First-principles data

| crystal | system | functional | remark | spacing of the atomic planes bounding the van der Waals gap [Å] |
|---|---|---|---|---|
| a bilayer of PtSSe (S-Pt-Se from the bottom) on SnS2 in AbC AbC stacking | sites lettered from the bottom, anions in capitals, strained to a common lattice | optB86b-vdW | not checked against measurements; sensitive to the choice of valence shells | 2.729 |